bare rutile SnO2(110), ordered monolayer of the carboxylic acid C19H38O2 (R-COOH → RCOO* + H*, R = octadecyl, H* on a surface anion), 3.11 molecules per nm², 2 per cell | optB88-vdW on rev-vdW-DF2 geometries (remark: not checked against measurements; sensitive to the slab's thickness) | ΔE_rxn per molecule (vs uncoated surface + gas, negative if favourable): -4.49 eV